First-principles data

At the rVV10 level, neutral O at an interstitial site in AlBNP (space group R3m) (64-atom cell, μi = μi(pure element)) shows an E_form of -2.14 eV.
At the DFT-PBEsol level, SrCaTa2N2O4 (space group Pm) (remark: doubtful: the cell and its end members may not have kept one structure) shows an enthalpy of mixing ΔH_mix from the Pmc21 end members SrTaNO₂ and CaTaNO₂ of 7.457 meV atom⁻¹.
At the DFT-PBEsol level, CaPtPdIn (space group F4̄3m) shows an E_form of -0.66 eV/atom.
At the DFT-r2SCAN level, SrAuBi (space group P6̄m2) shows an electronic DOS in a window of about ±0.2 eV centered on the Fermi energy of 0.220 states/eV per atom and a Fermi velocity averaged over the Fermi surface of 3.950 10⁵ m/s.